{"compound": "InGaSSe", "space_group": "P3m1, #156", "system": "+3.6% (0001) biaxial strain", "method": "LDA", "remark": "without LO-TO splitting", "ω_max(Γ) [cm-1]": 289}
{"compound": "TaSbV2O10", "space_group": "Pm, #6", "method": "CHGNet 0.3.0 (machine-learned potential)", "remark": "without LO-TO splitting", "ω_max(Γ) [cm-1]": 851}
{"compound": "rock-salt LaO", "space_group": "Fm-3m, #225", "method": "GGA-PBEsol", "remark": "without LO-TO splitting", "ω_max(Γ) [cm-1]": 346}
{"compound": "GaBP2", "space_group": "R3m", "system": "-1.5% biaxial strain in the (0001) plane", "method": "PET-OMat-S+D3(BJ) (machine-learned potential)", "remark": "without LO-TO splitting", "ω_max(Γ) [cm-1]": 725}
{"compound": "MgAg2", "space_group": "Immm, #71", "method": "LDA", "remark": "without LO-TO splitting", "ω_max(Γ) [cm-1]": 238}
{"compound": "MnPt2Co", "space_group": "P3m1, #156", "method": "PET-OMat-S (machine-learned potential)", "remark": "not the ground state; without LO-TO splitting", "ω_max(Γ) [cm-1]": 255}
{"compound": "anatase-type ZrO2", "space_group": "I41/amd", "method": "LDA", "remark": "without LO-TO splitting", "ω_max(Γ) [cm-1]": 641, "measured": "ZrO2 (monoclinic, P21/c): highest zone-centre phonon 757 cm⁻¹ (highest Raman-active mode, Raman spectroscopy)"}
{"compound": "In3GaSe4", "space_group": "Pm, #6", "method": "PBE+D3(BJ)", "remark": "without LO-TO splitting", "ω_max(Γ) [cm-1]": 254}
{"compound": "Sr3Zr3In2C2", "space_group": "P-4m2, #115", "method": "PET-OMat-S (machine-learned potential)", "remark": "without LO-TO splitting", "ω_max(Γ) [cm-1]": 539}
{"compound": "B4P2AsSb", "space_group": "Pmm2, #25", "system": "ε = +2% along [001], all other strain components zero", "method": "MACE-MPA-0 (machine-learned potential)", "remark": "without LO-TO splitting", "ω_max(Γ) [cm-1]": 526}
{"compound": "Sr2TiNbO6", "space_group": "P4/mmm, #123", "system": "+1.5% (001) biaxial strain", "method": "MACE-MPA-0 (machine-learned potential)", "remark": "without LO-TO splitting", "ω_max(Γ) [cm-1]": 596}
{"compound": "CSi2O6", "space_group": "C2, #5", "method": "r²SCAN", "remark": "without LO-TO splitting", "ω_max(Γ) [cm-1]": 1195}
{"compound": "HfSiTe", "space_group": "P4/nmm, #129", "method": "optB88-vdW", "remark": "without LO-TO splitting", "ω_max(Γ) [cm-1]": 319}
{"compound": "In3PAs2", "space_group": "P3m1, #156", "system": "uniaxially strained by +2% along [0001]", "method": "PET-OMat-S (machine-learned potential)", "remark": "without LO-TO splitting", "ω_max(Γ) [cm-1]": 282}
{"compound": "MgSeO4", "space_group": "Cmcm, #63", "method": "GGA-PBE", "remark": "without LO-TO splitting", "ω_max(Γ) [cm-1]": 917}
{"compound": "TiSi", "space_group": "Cmmm", "system": "+3% biaxial strain in the (001) plane, other dimensions held", "method": "PET-OMAD-S (machine-learned potential)", "remark": "without LO-TO splitting", "ω_max(Γ) [cm-1]": 337}
{"compound": "GaAlAs2", "space_group": "R3m, #160", "system": "-1.6% (0001) biaxial strain", "method": "GGA-PBEsol", "remark": "without LO-TO splitting", "ω_max(Γ) [cm-1]": 376}
{"compound": "Ga4As3Sb", "space_group": "Amm2, #38", "system": "at the lattice parameters of Ga4P3Sb", "method": "GGA-PBEsol", "remark": "without LO-TO splitting", "ω_max(Γ) [cm-1]": 288}
{"compound": "HfTiN2", "space_group": "P4/mmm", "system": "+0.8% uniaxial strain along [110]", "method": "PET-OMat-S (machine-learned potential)", "remark": "without LO-TO splitting", "ω_max(Γ) [cm-1]": 540}
{"compound": "SnSiO4", "space_group": "P2", "method": "GGA-PBEsol", "remark": "without LO-TO splitting", "ω_max(Γ) [cm-1]": 1045}
{"compound": "InTe", "space_group": "Fm-3m, #225", "system": "at 4.5 gigapascals", "method": "PET-OMat-S (machine-learned potential)", "remark": "without LO-TO splitting", "ω_max(Γ) [cm-1]": 96}
{"compound": "MgCu2-type ZrV2", "method": "GGA-PBEsol", "remark": "without LO-TO splitting", "ω_max(Γ) [cm-1]": 255}
{"compound": "BaAl4", "space_group": "I4/mmm", "method": "PBE+D3", "remark": "without LO-TO splitting", "ω_max(Γ) [cm-1]": 330}
{"compound": "NbRu", "space_group": "P4/mmm, #123", "system": "uniaxially strained by +0.5% along [110]", "method": "GGA-PBE", "remark": "without LO-TO splitting", "ω_max(Γ) [cm-1]": 146}